DFT results

Compound, Space group, System, Theory, Remark, Result
SbFBr⁺ + F dissociation pathway of isolated SbF2Br⁺, -, -, ωB97M-V//ωB97X-D3(BJ), not checked against measurements, E_diss at 0 K 2.49 eV
freestanding anatase (I41/amd) TiO2 (001) slab with 6 cation layers, -, "2×2 slab model with a 57 Å² cross section, 3 NH3 added to each of its two faces", r²SCAN+rVV10, not checked against measurements; sensitive to the arrangement of H; the k-mesh can miss a band edge, "EA (bulk band edge, higher-vacuum-level surface) 3.04 eV; electron affinity from the bulk CBM at the surface with the lower vacuum level 2.47 eV"
third intermediate in the aqueous cleavage of the Y-O bond of Y(OH)F(H2O)-OY(OH)2(H2O) (a cluster model of Y2O3) by H3PO4, -, "3 further explicit waters, etchant at 1 mol/L, a path on which the metal first binds the new group; at this point: with the bond whole and a new group other than water on the metal", ωB97M-V/SMD//B3LYP-D4, -, Wiberg bond index (WBI) for the Y-O bond to the departing group 0.20; intrinsic atomic orbital (IAO) charge on the Y center 1.43 e; IAO atomic charge on the departing O atom -0.68 e
"tetragonal Hf0.5Zr0.5O2:Si (P42/nmc, Si at 3.12% of cations)", -, "relaxed lattice parameters and positions (zero stress), one Zr16Hf15SiO64 SQS, no configurational averaging", LDA, the same calculation in r2SCAN+rVV10 missed its lab check; functionals disagree widely, average low-frequency dielectric constant at constant strain 37.4; lowest eigenvalue of the clamped static dielectric tensor 22.7; intermediate principal static κ at fixed strain 43.4; largest principal static εr at constant strain 46.2
interstitial H in amorphous In-Ga-Zn oxide (In:Ga:Zn = 2:1:1), -, 171-atom sample no. 4, r²SCAN + transition-state theory, "a learned potential made the glass; the activation energy is too high, to judge by measurements", "log10 D (cm²/s) at 100 °C, q = +1 -16.5; log10 D (cm²/s) at 200 °C, q = +1 -13.5; log10 D (cm²/s) at 300 °C, q = +1 -11.6; log10 D (cm²/s) at 400 °C, q = +1 -10.3"
first transition state in the aqueous cleavage of the Si-O bond of Si(OSiH3)2(CH3)-OSiH3 (a cluster model of a low-k organosilicate) by H2O2 (keeping its O-O bond), -, "3 further explicit waters, etchant at 1 mol/L, associative path; at this point: Si-O forms and 2 H transfers", ωB97M-V/SMD//B3LYP-D4, -, Wiberg bond index (WBI) for the Si-O bond to the departing group 0.65; intrinsic atomic orbital (IAO) charge on the Si center 1.75 e; IAO atomic charge on the departing O atom -0.99 e; Wiberg bond index of the forming Si–O bond 0.45
SnNb3S6, No. 193, DFT-r2SCAN optimised crystal structure, HSE06 + Boltzmann transport with a constant mean free path, not checked against measurements, "Δρ⊥/ρ0 (orbital, averaged over three axes, Bλ = 100 T·nm) 1.8 %; Δρ⊥/ρ0 (orbital, averaged over three axes, Bλ = 1000 T·nm) 47 %; orbital LMR at B × MFP = 100 T nm (mean of three axes) 0.17 %; orbital LMR at B × MFP = 1000 T nm (mean of three axes) 0.88 %"
[MoO2(C4H5O6)(OH)(H2O)](aq), -, "distorted octahedral, singlet, ligand bound by 1 alcohol OH and 1 carboxyl O, protonated at alcohol O, carboxyl O and coordinated alcohol O; ligand, in any protonation state: L-tartrate", ωB97M-V/SMD//B3LYP-D4 with no outer waters, -, HOMO energy -10.640 eV; LUMO energy (may be a diffuse state) -0.193 eV; solvation energy ΔE_solv in implicit solvent -177.5 kJ/mol; net dipole moment 15.07 D
an O vacancy in amorphous Ga-Zn oxide (Ga:Zn = 2:1), -, 168-atom sample no. 3, HISS + transition-state theory with r²SCAN prefactors, a learned potential made the glass; not checked against measurements, "log10 D (cm²/s) at 100 °C, q = +2 -26.2; log10 D (cm²/s) at 200 °C, q = +2 -20.8; log10 D (cm²/s) at 300 °C, q = +2 -17.3; log10 D (cm²/s) at 400 °C, q = +2 -14.8"
decomposition of surface-bound CCHCHCHCC to surface-bound CCHCCHCC and hydrogen adatom on Ru(10-15), -, -, rev-vdW-DF2, not checked against measurements, "energy change of the surface reaction, each species adsorbed on its own 0.53 eV"
F atom elimination from InF2Cl upon gas-phase electron capture to leave the InFCl⁻ anion, -, -, CCSD(T)//ωB97X-D3(BJ), not checked against measurements, "Eth (thermochemical, 0 K) 1.19 eV"
rutile TiO2 with 1 Si for Ti in 8 formula units, -, "(001) film at 0% biaxial strain, space group C2/m", HSE06 on r²SCAN+rVV10 geometries, not checked against measurements, calculated bandgap energy 3.43 eV
reaction cyclo[CCHCHCHCH]* → CHCHCHCHC* on Si-terminated ZrSi2(021) (axes c < a < b), -, -, r²SCAN+rVV10//rev-vdW-DF2, the same calculation in rev-vdW-DF2 missed its lab check, energy barrier for the surface reaction from the adsorbed initial state 1.01 eV
gaseous Nb(O)H, -, name: hydridooxoniobium, ωB97M-V without VV10//ωB97X-D3(BJ), not checked against measurements, "α_iso (static, electronic) 10.4 Å3"
fluorinated monoclinic HfO2(-111) surface (18.3 F/nm²), -, "surface O atom (bonded to 3 Hf; 4.7 Å below the adsorbate-free surface's top heavy atom; one of 3 alike) beside intact adsorbed acetylacetone (enol), surface coverage 0.76 nm⁻²", r²SCAN on r²SCAN+rVV10 geometries, "the surface is metastable, as it has a lower form; a bond of the surface opens", Q_Bader of O (ground state) -1.27 e; Bader charge of O with the core hole (hole charge included) -0.77 e; difference between the highest and lowest initial-state O 1s shifts of like atoms 0.34 eV
an adlayer of atomic Ti on Si-terminated C49-TiSi2(021) (axes a < c < b), -, 1.36 nm² cell, r²SCAN+rVV10//rev-vdW-DF2, not checked against measurements; may include the slab's own magnetism, "mean formation energy per adsorbate at 3.7 per nm², against Ti(s) -0.34 eV; mean formation energy per adsorbate at 18.4 per nm², against Ti(s) -0.11 eV"
"amorphous mixed oxide of indium, gallium and zinc in the atomic proportions 10:1:1", -, "In atom (bonded to 6 O at 2.01 to 2.56 Å), pristine, quenched model 4", LAK on r²SCAN geometries, "such values missed their lab check, which had only other elements; a learned potential made the glass", C_Q(¹¹⁵In) 321 MHz
Nb4CoSi, No. 124, DFT-r2SCAN optimised crystal structure, PBEsol + Boltzmann transport with a constant mean free path, not checked against measurements, "Δρ⊥/ρ0 (orbital, averaged over three axes, Bλ = 100 T·nm) 3.2 %; Δρ⊥/ρ0 (orbital, averaged over three axes, Bλ = 1000 T·nm) 76 %; orbital LMR at B × MFP = 100 T nm (mean of three axes) 1.3 %; orbital LMR at B × MFP = 1000 T nm (mean of three axes) 24 %"
"GaEt3 adsorbed on Ir(111), with a quarter layer of O in fcc hollows (2×2)", -, "non-dissociative adsorption, θ = 0.98 nm⁻²", r²SCAN+rVV10, "not checked against measurements; at best metastable, as a reacted form is lower in r2SCAN+rVV10", Ead (negative values indicate attraction to the surface) -1.89 eV
wurtzite CdS, -, chlorine-on-sulfur substitution, DD-RSH-CAM, this method missed its lab check, highest stable charge q 1 e; q_min (lowest stable charge state) 0.00 e
"amorphous mixed oxide of indium, gallium and zinc in the atomic proportions 3:1:1", -, "Zn atom (bonded to 4 O; 3.73 Å from the defect) at an O vacancy holding one H (charge -1; as H on metal; the missing O was bonded to 2 In and 1 Zn; nearest metals Ga at 1.1 Å, Zn at 1.8 Å, Zn at 2.0 Å, In at 3.3 Å and Zn at 3.4 Å)", r2SCAN, "not checked against measurements; a learned potential made the glass; it may ionize in a larger cell; metals trap two of the electrons, and in HSE06 such forms are almost never as stable as charge +1; without the cell's charged background, about 0.2 eV higher per unit of positive charge; with the core hole its sign may differ", "ΔEB(Zn 1s, initial state) with respect to the pristine-film Zn average -0.26 eV; initial-state chemical shift of the Zn 1s XPS binding energy from the same atom's defect-free value -0.24 eV"
Zr5Al3C, No. 193, DFT-r2SCAN optimised crystal structure, r²SCAN + spin-orbit coupling, -, ballistic conductance per unit area across the (0001) plane 0.746 ×10¹⁵ S/m²; ballistic conductance per unit area across the (10-10) plane 0.241 ×10¹⁵ S/m²; ballistic conductance per unit area across the (11-20) plane 0.242 ×10¹⁵ S/m²; ballistic conductance per unit area across the (10-11) plane 0.606 ×10¹⁵ S/m²
acetylacetonate ligand transfer to the Al/Rh-terminated RhAl(110) surface (AlH(acac)* → AlH* + acac*), -, acac: acetylacetonate, harmonic transition-state theory on r²SCAN+rVV10//rev-vdW-DF2, the same calculation in rev-vdW-DF2 missed its lab check on barriers; the saddle has no imaginary mode on a rigid slab; DFT didn't follow the whole path, "log10 of the forward rate constant in s⁻¹ at 200 °C -12.5; log10 of the forward rate constant in s⁻¹ at 300 °C -8.4; log10 of the forward rate constant in s⁻¹ at 400 °C -5.5; log10(k_rev/s⁻¹) at 300 °C, per site at unit coverages 6.6"
amorphous Al2O3 with 7.2 OH groups/nm², -, "reacted SiMe3Cl (split into C3H9Si (on O) and Cl (with no bond to the surface)), surface coverage 0.90 nm⁻²", r²SCAN on r²SCAN+rVV10 geometries, "one small patch, and a learned potential made the glass; the surface is metastable, as it has a lower form; other products may be lower", E_vac(with adsorbate) − E_vac(without adsorbate) -0.07 eV
amorphous WO3 with 4.1 OH per nm² (a model of tungsten's native oxide), -, "MoO2Cl2 adsorbed on a full inhibitor layer of ethanol (bound by EtOH + OH* → C2H5O* + H2O; 3.4 per nm²), 1.46 nm² cell", optB88-vdW//r²SCAN+rVV10, not checked against measurements; one patch of a glass that a learned potential made, "adsorption energy of the intact molecule, negative when bound -0.82 eV"
SiHI2 + H2 abstraction channel of the gas-phase H + SiH2I2 reaction, -, -, ωB97X-D3(BJ), -, activation entropy at 298 K and 1 bar relative to the separated reactants on the doublet surface -80.1 J/(mol K); change in zero-point energy on going from the free reactants to the doublet transition state -2.9 kJ/mol
gaseous InH(NHtBu), -, name: (tert-butylamido)hydridoindium, ωB97M-V//ωB97X-D3(BJ), not checked against measurements, EA_ad 1.62 eV
"HfO2:Bi (Pca2₁, 6.25% cation-site substitution, 1.56% of O sites vacant for charge balance)", -, "σ = 0, one Hf30Bi2O63 SQS supercell, coherent polarization reversal with polar/spacer layer exchange", r2SCAN, not checked against measurements, "energy barrier to polarisation reversal, ΔEb 61.1 meV per formula unit; energy of the polarization-reversed state with respect to the starting state, for a fixed dopant arrangement 26.1 meV per formula unit; spontaneous polarisation along c, taken as half the switched charge 46.4 μC/cm2"
1L-MoS2, -, "one impact of a neutral 15 eV Ar atom, incidence: normal, impact parameters: 1.44 Å and 1.89 Å (two first-layer S atoms), slab temperature: 0 K, depth origin: topmost host atom, positive downward", r²SCAN molecular dynamics, "one trajectory, not a mean", ΔE_pot(t = 1.3 fs) -0.02 eV; ΔE_pot(t = 8.9 fs) 0.09 eV; ΔE_pot(t = 16.6 fs) 0.90 eV; ΔE_pot(t = 24.8 fs) 3.90 eV; ΔE_pot(t = 32.7 fs) 7.67 eV; ΔE_pot(t = 38 fs) 9.31 eV
Ti substituting for Si at the coincidence interface of C54 TiSi2(001) with Si-terminated 3C-SiC(111), -, "one antisite atom per 0.59 nm², matched at 3:7 surface cells, rotated by 10.7°, SiC strained by 1.6% and 1%, with a the shortest axis and c the longest", r2SCAN, "this method missed its lab check; an idealized interface, with no sites tried inside the SiC; includes a transfer of charge that parted faces wouldn't have", "Rice–Wang ΔW_sep per antisite atom, antisite on the SiC fracture surface (negative = embrittling) 1.56 eV; antisite-induced change in the work of separation per area, SiC fracture surface 0.42 J/m^2"
CH3CH2CH2CH2 on the Al-terminated (001) surface of θ-phase CuAl2, -, -, rev-vdW-DF2, -, "d(C_ads–Al_surf), shortest 2.03 Å; longest C-C bond length in the adsorbate 1.53 Å"
"bare, unpassivated (110) NiAl", -, "N atom (bonded to 2 C and Si, and to Al of the surface; one of 2 alike) of intact adsorbed SiMe2(NMe2)2, surface coverage 1.08 nm⁻²", r²SCAN ΔSCF on r²SCAN+rVV10 geometries, "its lab check passed, but had no case like this; the hole is probably overscreened in this small cell", "N 1s binding energy (referenced to the Fermi level, calibrated to one measured line) 399.87 eV"